First-principles data

Rb2LiUS4 (P2/m) by r²SCAN+rVV10 => band centre from the valence band top (filled shells, S 3p) -1.74 eV
Y₂Mg₃Ga₄ (Cmce) by r²SCAN => mean Bader basin volume (Y) 18.3 Å³, mean Bader basin volume (Mg) 7.2 Å³, mean Bader basin volume (Ga) 32.4 Å³
C₈H₆AgNO₂ (P2₁/c) by r²SCAN+rVV10 => field gradient Vzz (Ag) -22.1 ×10²¹ V/m², field gradient's asymmetry (Ag) 0.11, field gradient Vzz (N) -5.55 ×10²¹ V/m², field gradient's asymmetry (N) 0.09, quadrupole coupling size (N) 2.74 MHz, highest NQR line (N) 2.12 MHz
Ba₄Mn₃AmO₁₂ (R3̄m) by r²SCAN+U => volume 13.9 Å³ per atom
TcOCl₂ (C2/m) by HSE => calculated band gap 0.47 eV
LiSrAuS₂ (P2/c) by r²SCAN => electrons per atom (filled shells, Au 5d) 9.5, band centre from the valence band top (filled shells, Au 5d) -3.42 eV, electrons per atom (filled shells, S 3p) 5.2, band centre from the valence band top (filled shells, S 3p) -2.10 eV
C14 CaAl₂ by r²SCAN => field gradient Vzz (Ca) 0.09 ×10²¹ V/m², field gradient's asymmetry (Ca) 0.00, quadrupole coupling size (Ca) 0.089 MHz, highest NQR line (Ca) 0.019 MHz
C14H18Br2HgN2 (P-1) by r²SCAN+rVV10 => electron density of states mass 2.6 m_e, effective density of conduction states at 300 K 1e+20 per cm³, distance to the next conduction band 0.06 eV, hole mass 5.7 m_e, hole density of states mass 6.7 m_e, effective density of valence states at 300 K 4.3e+20 per cm³